First-principles data

crystal & system & method & remark & E(0/-1) − EV, with EV of ZnO [eV] \\
\hline
interstitial H near the interface of amorphous Al2O3 on ZnO(11-20) & 1.8 Å into the amorphous Al2O3 from interface 1, bonded to 1 O at charge +1, bonded to 1 Al at charge -1 & TASK & one site in one model; a metastable level in HSE06; the same calculation in HSE06 missed its lab check & 0.62 \\